Computed values

clean C54-TiSi2(001), Co atom (bonded to 7 C, and to Si and Ti of the surface) of intact adsorbed CoCp(CO)2, coverage 0.64 per nm² / RPBE ΔSCF on r2SCAN+rVV10 geometries (remark: not checked against measurements; the thin slab distorts; the surface is metastable, as it has a lower form; at best metastable, as a reacted form is lower; a bond of the surface opens; less sure for a transition metal in a compound) / core-level Co 2p3/2 binding-energy shift (relative to Co bonded to 7 C in gaseous CoCp(CO)2, after adding the adsorbate-free surface's work function) -3.28 eV
adsorbate-free Co(0001), surface Co atom (bonded to 9 Co, and to C of the adsorbate; 0.1 Å above the adsorbate-free surface's top heavy atom; one of 2 alike) beside reacted RuCp2 (split into C10H9Ru (on Co) and H (on Co)), coverage 1.19 per nm² / RPBE ΔSCF on r2SCAN+rVV10 geometries (remark: its lab check passed, but had no case like this; other products may be lower; about the mean of a spin-split line) / binding energy offset of the cobalt 2p3/2 photoemission peak from the substrate's own peak -0.21 eV
bare CoSi2(111), ending in a Si-Co-Si trilayer, surface Co atom (bonded to H and 7 Si, and to Al of the adsorbate; 0.4 Å below the adsorbate-free surface's top heavy atom) beside reacted AlHMe2 (split into CH3Al (on Co and Si), H (on Co and Si) and CH3 (on Si)), coverage 0.91 per nm² / r2SCAN ΔSCF on r2SCAN+rVV10 geometries (remark: its lab check passed, but had no case like this; other products may be lower) / binding energy offset of the cobalt 2p3/2 photoemission peak from the substrate's own peak -0.02 eV / ΔBE_initial(Co 2p3/2) vs. substrate peak 0.14 eV / Co 2p3/2 XPS shift due to final-state effects, measured from the substrate's own peak -0.16 eV
p(2×2)-O/Ir(111) (0.25 ML, fcc hollow), Co atom (in C6H5CoO; bonded to 6 C, and to 2 Ir of the surface) of reacted CoCp(CO)2 (split into C6H5CoO (on Ir) and CO (on Ir)), coverage 0.98 per nm² / PBEsol ΔSCF on r2SCAN+rVV10 geometries (remark: not checked against measurements; other products may be lower; less sure for a transition metal in a compound) / core-level Co 2p3/2 binding-energy shift (relative to Co bonded to 7 C in gaseous CoCp(CO)2, after adding the adsorbate-free surface's work function) -1.82 eV
clean RuAl(110) slab, Co atom (in C10H9Co2O4; bonded to 4 C and Co, and to 2 Al and Ru of the surface) of reacted dicobalt hexacarbonyl tert-butylacetylene (split into C10H9Co2O4 (on Al and Ru), 2 × CO (on Ru) and H (on Ru)), coverage 1.00 per nm² / PBEsol ΔSCF on r2SCAN+rVV10 geometries (remark: not checked against measurements; other products may be lower; less sure for a transition metal in a compound) / core-level Co 2p3/2 binding-energy shift (relative to Co bonded to 5 C and Co in gaseous CCTBA, after adding the adsorbate-free surface's work function) -2.61 eV
clean TiN(100) slab, Co atom (bonded to 4 C, and to N and Ti of the surface) of intact adsorbed CoCp(CO)2, coverage 0.86 per nm² / RPBE ΔSCF on r2SCAN+rVV10 geometries (remark: not checked against measurements; partly dissociated, with a bond stretched by over 18%; less sure for a transition metal in a compound) / core-level Co 2p3/2 binding-energy shift (relative to Co bonded to 7 C in gaseous CoCp(CO)2, after adding the adsorbate-free surface's work function) -4.35 eV
SiO2 (amorphous, 4.1 surface OH per nm²), Co atom (in a molecule with no bond to the surface; bonded to 5 C and Co; one of 2 alike) of intact adsorbed dicobalt hexacarbonyl tert-butylacetylene, coverage 0.69 per nm² / HSE06 ΔSCF on r2SCAN+rVV10 geometries (remark: not checked against measurements; one small patch, and a learned potential made the glass; the surface is metastable, as it has a lower form; less sure for a transition metal in a compound) / core-level Co 2p3/2 binding-energy shift (relative to Co bonded to 5 C and Co in gaseous CCTBA) -0.61 eV
Ru(0001), with a quarter layer of O in hcp hollows (2×2), Co atom (bonded to 7 C, and to 2 Ru of the surface) of intact adsorbed CoCp(CO)2, coverage 0.99 per nm² / r2SCAN ΔSCF on r2SCAN+rVV10 geometries (remark: not checked against measurements; less sure for a transition metal in a compound) / core-level Co 2p3/2 binding-energy shift (relative to Co bonded to 7 C in gaseous CoCp(CO)2, after adding the adsorbate-free surface's work function) -2.09 eV / initial-state part of the Co 2p3/2 shift (relative to Co bonded to 7 C in gaseous CoCp(CO)2, after adding the adsorbate-free surface's work function) 1.22 eV / final-state (screening) part of the Co 2p3/2 shift (relative to Co bonded to 7 C in gaseous CoCp(CO)2, after adding the adsorbate-free surface's work function) -3.31 eV
adsorbate-free W(110), Co atom (in C6H5CoO; bonded to 6 C, and to 3 W of the surface) of the adsorbed product of the step CoCp(CO)2 → Co(C5H5)(CO)* + CO*, coverage 0.88 per nm² / r2SCAN ΔSCF on r2SCAN+rVV10 geometries (remark: not checked against measurements; the product may have lower forms; less sure for a transition metal in a compound) / core-level Co 2p3/2 binding-energy shift (relative to Co bonded to 7 C in gaseous CoCp(CO)2, after adding the adsorbate-free surface's work function) -2.57 eV / initial-state part of the Co 2p3/2 shift (relative to Co bonded to 7 C in gaseous CoCp(CO)2, after adding the adsorbate-free surface's work function) 0.66 eV / final-state (screening) part of the Co 2p3/2 shift (relative to Co bonded to 7 C in gaseous CoCp(CO)2, after adding the adsorbate-free surface's work function) -3.23 eV
adsorbate-free Mo(110), Co atom (bonded to 7 C, and to 3 Mo of the surface) of intact adsorbed CoCp(CO)2, coverage 0.89 per nm² / PBEsol ΔSCF on r2SCAN+rVV10 geometries (remark: not checked against measurements; less sure for a transition metal in a compound) / core-level Co 2p3/2 binding-energy shift (relative to Co bonded to 7 C in gaseous CoCp(CO)2, after adding the adsorbate-free surface's work function) -2.45 eV
bare α-Al2O3 (0001) substrate, Co atom (bonded to 7 C) of intact adsorbed CoCp(CO)2, coverage 0.73 per nm² / HSE06 ΔSCF on r2SCAN+rVV10 geometries (remark: not checked against measurements; less sure, as electrons probably drifted into a level that the hole pulls down; less sure for a transition metal in a compound) / core-level Co 2p3/2 binding-energy shift (relative to Co bonded to 7 C in gaseous CoCp(CO)2) 0.64 eV
gaseous dicobalt octacarbonyl (Co2(CO)8), Co atom (bonded to 5 C and Co; one of 2 alike), isolated molecule / PBEsol ΔSCF on r2SCAN+rVV10 geometries (remark: less sure for a transition metal in a compound) / core-level Co 2p3/2 binding-energy shift (relative to Co bonded to 7 C in gaseous CoCp(CO)2) 0.83 eV